Computed values

| Formula | Space group | Case | Method | Formation enthalpy [eV] |
|---|---|---|---|---|
| Zr$_4$S$_2$Se$_3$Te$_3$ | P3m1 | neutral Zr monovacancy (site 1 of 4), 48-atom supercell, referenced to the pure elements | r2SCAN+rVV10 | 4.7 |
| TaNbO$_5$ | Pm | neutral O monovacancy (site 5 of 5), 28-atom supercell, referenced to the pure elements | SevenNet-l3i5 (machine-learned potential) | 5.0 |